crystal; space group; system; functional; remark; segregation energy (on the site nearest the fault plane, negative if bound, from the side of the polar fault on which the guest's energy is lower) [eV]; segregation energy (on the lowest site near the fault, negative if bound, from the side of the polar fault on which the guest's energy is lower) [eV]
AlP; F4̄3m; Ge_Al at the (111) intrinsic stacking fault, charge state +1; HSE06 on r2SCAN geometries (VASP); "not checked against measurements; uncertain by about 0.005 eV from the potential step across the fault"; 0.055; 0.018